Calculated properties

We ran PBEsol on Ag2Ni3As (R-3m) and found that its bulk modulus is 165 GPa.
When AlLiPdZr (F4̄3m, No. 216) is calculated with PBEsol, the bulk modulus is 123 GPa.
We ran Stillinger-Weber (force field) on Cd₂Hg₃STe₄ (Cm, No. 8) and found that its bulk modulus is 47 GPa.
We ran MACE-MPA-0 (machine-learned potential) on CuSSb (Pmn2₁, No. 31) and found that its bulk modulus is 69 GPa.
When GeTiZr (I4/mmm, No. 139) is calculated with HSE06, the bulk modulus is 138 GPa.
We ran PET-MAD-S 1.6 (machine-learned potential) on CdHg₄S₂Se₃ (Imm2, No. 44) and found that its bulk modulus is 49 GPa.
When BaCa₂S₈Sr (P2, No. 3) is calculated with MACE-MPA-0 (machine-learned potential), the bulk modulus is 41 GPa.
When Sc3GeO (Pm-3m) is calculated with LDA, the bulk modulus is 125 GPa.